Computed values

Within r2SCAN meta-GGA, the 119Sn Mössbauer spectrum of La21Cr8Sn7C12 (R3m) is found to have an average Mössbauer isomer shift (IS) referenced to CaSnO3 or SnO2 of 1.86 mm/s.